Computed values

| formula | case | method | remark | result |
|---|---|---|---|---|
| rutile GeO2 (P42/mnm) containing 1.5×10²¹ cm⁻³ substitutional H on O sites (2.08% site fraction) | periodic array of neutral dopants, at the undoped r2SCAN lattice, no spin-orbit coupling | DFT-r2SCAN | not checked against measurements; the Fermi level is uncertain | EF − EC 0.848 eV |
| a-In-Ga-O (cation ratio In:Ga = 1:5) | O atom (bonded to 3 Ga; 3.02 Å from the defect) at interstitial H (charge -1; as H on metal; nearest metals Ga at 1.6 Å, In at 2.1 Å, Ga at 3.0 Å, Ga at 3.0 Å and Ga at 3.3 Å) | DFT-r2SCAN | not checked against measurements; a learned potential made the glass; usually not the lowest form at this charge; without the cell's charged background, about 0.2 eV higher per unit of positive charge; with the core hole its sign may differ | O 1s XPS binding energy shift (initial-state approximation) referenced to the mean of all O sites in the defect-free film -0.34 eV; initial-state ΔBE(O 1s) vs. the same atom without the defect -0.42 eV |
| SiO2 on the {0001} faces of 4H-SiC (structural model 4) | C atom (bonded to 1 C at 1.64 Å and 3 Si at 1.90 to 1.94 Å; 1.7 Å from the defect's centre; 1.3 Å into the 4H-SiC from the interface at the Si face (0001) of 4H-SiC) at a regular C-C bond with added F (charge -1; 0.2 Å into the 4H-SiC from the interface at the Si face (0001) of 4H-SiC) in a stack | HSE06 ΔSCF | atoms' shifts narrowly missed their lab check; one small model of the interface; the passivant doesn't stay bonded at the defect | shift in the carbon 1s core-electron binding energy from its mean inside the pristine 4H-SiC 0.30 eV |
| otherwise clean InAs(110) | reaction Cl* + H* → HCl(g) (recombinative desorption) at two bonded surface atoms (In-Cl and As-H), 1.57 nm² cell | RPBE//r2SCAN+rVV10 | r2SCAN+rVV10 missed its lab check on barriers | activation barrier 1.14 eV; reverse barrier height with respect to the products in their adsorbed state 0.41 eV |
| hydrogenated amorphous silicon, with 10% H (modelled as H12Si108) | reaction Si-H + HCl → Si-Cl + H2 of one molecule with one Si-H bond, at one 1.49 Å bond picked as typical, with the attacked Si bonded to 2 H and 2 Si, and the leaving H to 1 Si, before the molecule comes | r2SCAN+rVV10 | a learned potential made the glass | Bader charge on the attacked Si atom 1.36 e; net Bader charge on the departing H -0.63 e |
| amorphous oxide with a metal composition of In:Ga:Zn = 2:1:1 | O atom (neighbours Ga at 1.90 Å (which has 4 O), In at 2.11 Å (5 O), In at 2.21 Å (6 O), Zn at 2.25 Å (5 O); 3.72 Å from the defect) at an O vacancy (charge 0; the missing O was bonded to 2 In, 1 Ga and 1 Zn; nearest metals Ga at 2.2 Å, Zn at 2.2 Å, In at 2.3 Å, In at 2.6 Å and In at 3.0 Å) | LAK ΔSCF on r2SCAN geometries | not checked against measurements; a learned potential made the glass; includes a lasting rearrangement of the glass | O 1s binding energy relative to the average for oxygen in the defect-free film 0.68 eV |
| zinc blende GaAs | Ti incorporated on the Ga sublattice (TiGa), charge 0, spin 1/2, about D2d symmetry, nucleus: Ga with 4 As at 2.45 to 2.46 Å, 4.04 Å from the atom with the most spin, mean of 8 alike | r2SCAN on HSE06 geometries | - | net unpaired spin inside the atomic Voronoi polyhedron 0.009 electrons |
| Li+V co-substituted rocksalt AlN (cation-site fractions: 8.33% Li, 8.33% V) | stress-free, one quasi-random Al40Li4V4N48 cell | r2SCAN+rVV10 | - | Q_Bader(Al), mean 2.54 e; Q_Bader(V), mean 2.04 e; Q_Bader(Li), mean 0.88 e; Q_Bader(N), mean -2.36 e |